Simulation summary

With r2SCAN-D4//ωB97X-D3(BJ), we obtain for the gas-phase DEA channel Al(SiH₃)₃ + e⁻ → Al(SiH₃)₂ + SiH₃⁻ (remark: not checked against measurements) a thermochemical threshold Eth(0 K) of 1.39 eV.
With PBE0-D3(BJ)//ωB97X-D3(BJ), we obtain for the gas-phase dissociative electron attachment e⁻ + GeF3(NH2) → GeF3 + NH2⁻ (remark: not checked against measurements) a thermochemical threshold Eth(0 K) of 3.19 eV.
Calculations on dissociative ionization of gaseous Sn(SiH₃)₄ by electron impact to give Sn(SiH₃)₃ + SiH₃⁺ + 2 e⁻ with CCSD(T)//ωB97X-D3(BJ) (remark: not checked against measurements) yield a thermochemical threshold Eth(0 K) of 10.84 eV.
Calculations on the gas-phase dissociative ionization e⁻ + InCl(OiPr) → In(OiPr)⁺ + Cl + 2 e⁻ with CCSD(T)//ωB97X-D3(BJ) (remark: not checked against measurements) yield a thermochemical threshold Eth(0 K) of 10.29 eV.
Calculations on the gas-phase dissociative electron attachment e⁻ + Ta(NtBu)(NEtMe)2 → Ta(NEtMe)2 + NtBu⁻ with ωB97M-V//ωB97X-D3(BJ) (remark: not checked against measurements) yield a thermochemical threshold Eth(0 K) of 5.53 eV.
Calculations on the gas-phase DEA reaction AsO₂Br + e⁻ → AsOBr⁻ + O with B2GP-PLYP-D3(BJ)//ωB97X-D3(BJ) (remark: not checked against measurements) yield a thermochemical threshold Eth(0 K) of 1.05 eV.
Calculations on the gas-phase dissociative ionization e⁻ + Ir(C5Me5)(cod) → Ir(C5Me5) + cod⁺ + 2 e⁻ (cod: 1,5-cyclooctadiene) with r2SCAN-D4//ωB97X-D3(BJ) (remark: not checked against measurements; a ground state's spin is unsure) yield a thermochemical threshold Eth(0 K) of 13.36 eV.
With B2GP-PLYP-D3(BJ)//ωB97X-D3(BJ), we obtain for the gas-phase dissociative electron attachment e⁻ + Ta(NEtMe)2 → Ta(NEtMe) + NEtMe⁻ (remark: not checked against measurements; spin-contaminated) a thermochemical threshold Eth(0 K) of 3.55 eV.
With B2GP-PLYP-D3(BJ)//ωB97X-D3(BJ), we obtain for the gas-phase DEA reaction TiF₃Cl + e⁻ → TiF₂Cl⁻ + F (remark: not checked against measurements; a ground state's spin is unsure) a thermochemical threshold Eth(0 K) of 4.23 eV.
With ωB97M-V//ωB97X-D3(BJ), we obtain for the gas-phase dissociative ionization e⁻ + Zn(tBu) → Zn + tBu⁺ + 2 e⁻ (remark: not checked against measurements; unsure, as CCSD(T) disagrees) a thermochemical threshold Eth(0 K) of 6.82 eV.
Calculations on the gas-phase ion-pair formation e⁻ + MoO2HCl → Mo(O)HCl⁺ (rearranged) + O⁻ + e⁻ with PBE0-D3(BJ)//ωB97X-D3(BJ) (remark: not checked against measurements) yield a thermochemical threshold Eth(0 K) of 13.12 eV.
With PBE0-D3(BJ)//ωB97X-D3(BJ), we obtain for the gas-phase DEA reaction YOCl + e⁻ → YO⁻ + Cl (remark: not checked against measurements) a thermochemical threshold Eth(0 K) of 3.47 eV.